DFT results

* Al_Si near the Si$_3$N$_4$/Al$_{0.25}$Ga$_{0.75}$N heterointerface on the polar faces, 2.6 Å inside a-Si$_3$N$_4$, from interface 1, the metal face (0001) of Al$_{0.25}$Ga$_{0.75}$N against Si$_3$N$_4$, at a 4-fold N-coordinated site: HISS (remark: one site in one model; a metastable level in HSE06; involves a charge at which the stack's own anions bond to each other; the defect moves or rebonds away from this site; not converged with the cell's size; the same calculation in HSE06 missed its lab check) +1/0 trap level above the Al$_{0.25}$Ga$_{0.75}$N valence band edge 1.93 eV
* O vacancy decorated with 2 H atoms in the interfacial region of SiO$_2$ on the polar faces of Al$_{0.25}$Ga$_{0.75}$N, 1.0 Å deep in a-SiO$_2$ beyond interface no. 1 (metal-polar Al$_{0.25}$Ga$_{0.75}$N(0001)): TASK (remark: one site in one model; the same calculation in HSE06 missed its lab check) +2/0 trap level above the Al$_{0.25}$Ga$_{0.75}$N valence band edge 1.64 eV
* near-interface Al vacancy in Al$_2$O$_3$/Al$_{0.25}$Ga$_{0.75}$N(0001), d = 0.8 Å from interface 1 into Al$_{0.25}$Ga$_{0.75}$N, (0001) Ga-face of Al$_{0.25}$Ga$_{0.75}$N abutting Al$_2$O$_3$, NN: 3 N + 1 O: HSE06 hybrid DFT (remark: one site in one model; a metastable level; a broken-symmetry spin state; this method missed its lab check) 0/-1 trap level above the Al$_{0.25}$Ga$_{0.75}$N valence band edge 1.14 eV, (0/-1) charge transition level below the CBM of Al$_{0.25}$Ga$_{0.75}$N 2.57 eV, (0/-1) charge transition level above the VBM of amorphous Al$_2$O$_3$ 1.37 eV, E$_{CBM}$(a-Al$_2$O$_3$) − ε(0/-1) 4.07 eV